DFT results

## Si(100)-(2×1):OH,H (one pair per dimer, OH confined to one side of the dimer row), full inhibitor layer of aniline (bound by aniline → C6H6N* + H*, opening a bond of the surface), 1.18 nm² surface unit cell, packing density 2.5 molecules/nm²
r2SCAN+rVV10 results
remark: this method missed its lab check on layers' densities and losses; this layer may not form
mean ΔE_rxn per molecule: -0.83 eV
reaction energy of putting back the most weakly held molecule: -0.62 eV

## clean AlN(10-10), etch step CH3Cl(g) → CH3 (on 1 Al and 1 N) + Cl (on 1 Al) (CH3Cl breaking its C-Cl bond), simulation cell of 0.93 nm²
r2SCAN+rVV10 results
remark: charges from the smooth valence density
q_Bader(reacting Al) at the TS: 2.39 e
q_Bader(reacting N) at the TS: -2.15 e
q_Bader(reacting C) at the TS: -0.02 e
q_Bader(reacting Cl) at the TS: -0.61 e

## the reaction CNH2* → NH2* + C* on Al-terminated θ-CuAl2(001)
optB88-vdW//rev-vdW-DF2 results
remark: not checked against measurements
energy change of the surface reaction, each species adsorbed on its own: -1.08 eV

## wurtzite ZnO (P63mc), Al on Zn's site
HSE06 + a hydrogenic model with r2SCAN's band mass results
remark: the host's gap may be too narrow; this method missed its lab check
E(+1/0) - E_VBM: 2.51 eV
E_CBM - E(+1/0): 0.03 eV
observed: ZnO (P63mc): defect level below the conduction band = 52 meV (for Al, donor, Zn site); ZnO (wurtzite, P63mc): defect level below the conduction band = 51.6 meV (for Al, 4.2 K, shallow donor, Zn site)

## Cu (copper), Ge substitutional
RPBE results
remark: the same calculation in PBEsol missed its lab check
Ω_rel: 3.8 Å³
rate of change of formation energy with (111) in-plane biaxial tensile strain: -39 meV/%
dE_f/dε (uniaxial stress ∥ [100], tensile ε > 0): -6 meV/%

## wurtzite Al0.83Sc0.17N with In on 2.08% of the cation sites, stress-free, one quasi-random Al39Sc8InN48 cell
DFT-PBEsol results
remark: the same calculation in r2SCAN+rVV10 missed its lab check
εxx^∞ (x ⊥ c): 5.04
electronic dielectric constant along [0001]: 5.30

## P42/nmc tetragonal Hf0.5Zr0.5O2, Ca on 3.12% of cation sites, compensating O vacancies on 1.56% of O sites, lattice-matched to the polar phase's (001) plane under -2% biaxial strain, own minimum-energy orientation, cation disorder from a single Zr16Hf15CaO63 SQS
r2SCAN+rVV10 results
effective coordination number of O: 3.3
average bond length lav of O: 2.141 Å

## IrAl (Pm-3m), freestanding [100]-oriented nanowire, 0.59 nm in diameter,, 6 atoms/cell, cell formula Al3Ir3, 300 K, I ∥ wire axis
PBEsol on rescaled r2SCAN geometries results
remark: not checked against measurements; functionals differ widely on its moments; its moments gain little, and may vanish with more k-points
G_ball (ΔEF = -0.2 eV): 3.83 G₀
G_ball (ΔEF = -0.1 eV): 4.70 G₀
G_ball (ΔEF = +0.1 eV): 4.64 G₀
G_ball (ΔEF = +0.2 eV): 3.47 G₀

## α-cristobalite SiO2(101) with 4.9 single silanols per nm², etch step (*O)3ZrF + HCl(g) → (*O)2ZrClF···*OH (HCl adding across the Zr-O back bond; Zr in place of the reacting Si atom), 1.63 nm² cell
HSE06-D3(BJ)//r2SCAN+rVV10 with a ωB97M-V cluster correction results
remark: not checked against measurements; a lower adsorbed state, with the proton already passed, may exist
reactant adsorption energy (negative if bound): -0.49 eV

## fluorinated β-Ga2O3 (010) surface with an F coverage of 11.6 nm⁻², ligand transfer F* + AlH(CH3)2 → H* + AlF(CH3)2, which hands H to a top Ga atom (originally bonded to 3 F and 2 O), surface area of 1.37 nm² per cell
r2SCAN+rVV10 results
remark: the surface is metastable, as it has a lower form
net Bader charge on the reacting Ga atom at the saddle point: 1.83 e
net Bader charge on the reacting F atom at the saddle point: -0.77 e
net Bader charge on the reacting Al atom at the saddle point: 2.42 e
net Bader charge on the reacting H atom at the saddle point: -0.42 e

## Rh (Fm-3m), V on Rh's site
LAK + defect scattering theory results
residual resistivity per atomic percent in the dilute limit: 2.47 μΩ cm per at.%

## O vacancy that has trapped two H in amorphous Ga–Zn oxide of composition Ga:Zn = 5:1, site-averaged
r2SCAN + transition-state theory results
remark: a learned potential made the glass; not checked against measurements
log₁₀ Γ (Γ in s⁻¹), minimum-barrier H hop between metal sites, charge 0, T = 100 °C: 0.8
log₁₀ Γ (Γ in s⁻¹), minimum-barrier H hop between metal sites, charge 0, T = 250 °C: 4.3
log₁₀ Γ (Γ in s⁻¹), minimum-barrier H hop between metal sites, charge 0, T = 400 °C: 6.2